We ran PBEsol on orthorhombic MgCa2Se3 [Immm, no. 71] and found that its hole mass (harmonic mean over directions) is 0.375 m_e.
We ran Stillinger-Weber (force field) on CdZn5S5Se [P3m1] and found that its volume is 21 Å³ per atom.